DFT results

tetragonal V8Zn in I4/mmm | r²SCAN | a-axis lattice constant: 8.825 Å | lattice parameter c: 3.082 Å
trigonal Al4In2P3Sb3 in P3m1, silicon atom occupying an indium lattice site (next to 3 P and 1 Sb), 1 out of 8 | GGA-PBEsol | a-axis lattice constant: 4.186 Å | lattice parameter c: 20.49 Å | mean dopant–neighbour distance over the 4 closest atoms: 2.396 Å | change in average atomic volume: -1.228 %
triclinic N4TiZr3 in P-1, carbon atom occupying a nitrogen lattice site (next to 1 Ti and 5 Zr), 1 out of 16 | r²SCAN | a-axis lattice constant: 3.198 Å | unit-cell parameter b: 5.526 Å | lattice parameter c: 5.538 Å | mean dopant–neighbour distance over the 6 closest atoms: 2.243 Å | change in average atomic volume: 0.530 %
rock-salt ScP in Fm-3m, Se substituting for P, 1 in 27 | r²SCAN | a-axis lattice constant: 5.324 Å | mean dopant–neighbour distance over the 6 closest atoms: 2.741 Å | change in average atomic volume: 0.344 %
cubic GaSe4Ta4Te4 in F-43m, germanium atom occupying a gallium lattice site, 1 out of 4 | r²SCAN | a-axis lattice constant: 10.96 Å | mean dopant–neighbour distance over the 4 closest atoms: 2.600 Å | change in average atomic volume: 0.098 %
hexagonal Nb3Te4 in P6_3/m, sulfur atom occupying a tellurium lattice site (6-fold site), 1 out of 16 | r²SCAN | a-axis lattice constant: 10.74 Å | lattice parameter c: 3.619 Å | mean dopant–neighbour distance over the 6 closest atoms: 2.709 Å | change in average atomic volume: -2.493 %
PdCu4 in C2/m | r²SCAN | a-axis lattice constant: 8.152 Å | unit-cell parameter b: 3.672 Å | lattice parameter c: 5.764 Å
tetragonal Sr3YZn4 in P4/mmm | r²SCAN | a-axis lattice constant: 3.793 Å | lattice parameter c: 15.21 Å